With DFT-PBEsol, we obtain for V2MoAu (P4/mmm) an elastic constant C13 of 162.6 GPa, an elastic constant C33 of 295.1 GPa, an elastic constant C44 of 72.03 GPa, a Poisson's ratio (Hill average) of 0.350, a longitudinal speed of sound in a polycrystal of 5.242 km/s and a transverse speed of sound in a polycrystal of 2.520 km/s.
Calculations on Ba3FeNb2O9 (P-3m1) with DFT-PBEsol yield an elastic constant C13 of 95.05 GPa, an elastic constant C33 of 277.6 GPa, an elastic constant C44 of 74.30 GPa, a highest zone-centre vibration of the computed cell of 735.2 cm⁻¹, a largest spin moment on one atom of 3.588 μB and a Poisson's ratio (Hill average) of 0.279.
With DFT-PBEsol, we obtain for K2HF (R-3m) an elastic constant C13 of 14.25 GPa, an elastic constant C33 of 38.32 GPa, an elastic constant C44 of 16.20 GPa, a Poisson's ratio (Hill average) of 0.236, a longitudinal speed of sound in a polycrystal of 4.516 km/s and a transverse speed of sound in a polycrystal of 2.655 km/s.
With DFT-PBEsol, we obtain for CuCo3Al2 (P4/mmm) an elastic constant C13 of 156.7 GPa, an elastic constant C33 of 278.8 GPa, an elastic constant C44 of 155.8 GPa, a largest spin moment on one atom of 0.498 μB, a Poisson's ratio (Hill average) of 0.270 and a longitudinal speed of sound in a polycrystal of 6.787 km/s.
With DFT-PBEsol, we obtain for Al2SiTe (I-42d) an elastic constant C13 of 42.86 GPa, an elastic constant C33 of 86.53 GPa, an elastic constant C44 of 36.65 GPa, a Poisson's ratio (Hill average) of 0.281, a longitudinal speed of sound in a polycrystal of 5.359 km/s and a transverse speed of sound in a polycrystal of 2.959 km/s.
With DFT-PBEsol, we obtain for V2CoNi2Si4 (P3m1) an elastic constant C13 of 133.5 GPa, an elastic constant C33 of 267.1 GPa, an elastic constant C44 of 88.61 GPa, a largest spin moment on one atom of 0.529 μB, a Poisson's ratio (Hill average) of 0.333 and a longitudinal speed of sound in a polycrystal of 7.007 km/s.
With DFT-PBEsol, we obtain for RbScTe2 (P6_3/mmc) an elastic constant C13 of 20.10 GPa, an elastic constant C33 of 59.37 GPa, an elastic constant C44 of 20.85 GPa, a Poisson's ratio (Hill average) of 0.255, a longitudinal speed of sound in a polycrystal of 3.441 km/s and a transverse speed of sound in a polycrystal of 1.973 km/s.
Calculations on Nb4CrN5 (I4/m) with DFT (r2SCAN) yield an elastic constant C13 of 159.8 GPa, an elastic constant C33 of 694.1 GPa, an elastic constant C44 of 106.0 GPa, a largest spin moment on one atom of 2.545 μB, a Poisson's ratio (Hill average) of 0.315 and a longitudinal speed of sound in a polycrystal of 7.806 km/s.